Formula	Space group	Case	Theory	Density of states within about 0.2 eV of the Fermi level [states/eV per atom]	Spin polarisation near the Fermi level [%]	Largest spin moment on one atom [μB]	Energy relative to the unstrained cell [meV/atom]	Mean in-plane stress, positive in tension [GPa]
CoAuCu	P3m1	+3% (11-20) biaxial strain, out-of-plane dimension fixed	HISS	0.246	-8.77	2.005	19.12	7.259